Simulation summary

Calculations on BaPt4Cd (F-43m, #216) ((001) plane strained biaxially by -1%) with PBEsol yield a volume of 18.9 Å³/atom.

Calculations on ordered VSi0.75Ge0.25 (R3, #146) with MS-PBEl yield a volume of 13.4 Å³/atom.

Calculations on Ta2VMoGa2 (P-4m2, #115) (in the Hf2VMoGa2 lattice) with HSE06 yield a density of states within about 0.2 eV of the Fermi level of 0.274 states/eV per atom.

Calculations on SrPbTi2O6 (Pmm2, #25) with r2SCAN (remark: doubtful) yield a mean electron effective mass of 0.73 m_e.

With WC, we obtain for AuNiO2 (R-3m) a net magnetic moment of 0.23 μB/atom.

With r2SCAN50, we obtain for rock salt ZnO a calculated band gap of 6.65 eV. Experimentally, ZnO (phase not stated) has a band gap of 3.35 eV (bulk literature value).

With LDA, we obtain for Sc2Sn (P63/mmc, #194) a volume of 21.2 Å³/atom.

Calculations on Ba2Zn2SnAs (P-6m2, #187) with rMS-RPBEl yield a density of states within about 0.2 eV of the Fermi level of 0.741 states/eV per atom.

Calculations on BaPdAlGa (R3m, #160) with PET-MAD-S 1.6 (machine-learned potential) yield a lowest optical phonon at the zone centre (negative if imaginary) of 67.94 cm⁻¹.

Calculations on ordered Mg0.2Zn0.8Se0.2Te0.8 (R3m, #160) with LAK (remark: doubtful: it includes the strain energy of another functional's geometry) yield a formation energy of -0.71 eV/atom.

Calculations on GaAlBSb3 (Imm2, #44) with PET-MAD-S 1.6 (machine-learned potential) yield a volume of 25.2 Å³/atom.

Calculations on Ba3MoO6 (C2/m, #12) with r2SCAN yield a hole mass (harmonic mean over directions) of 1.864 m_e.

Calculations on ordered ZnS0.6Se0.2Te0.2 (R3m, #160) with PBEsol yield a volume of 21.5 Å³/atom.

With rVV10, we obtain for W2Ta2S7Se (P3m1) a bulk modulus of 57 GPa.

With r2SCAN, we obtain for Ba2Bi2O2Te3 (C2/m, #12) a hole mass (harmonic mean over directions) of 0.338 m_e.

With DD-RSH-CAM, we obtain for ordered LiMg0.5Zn0.5As (P-4m2, #115) a calculated band gap of 1.83 eV.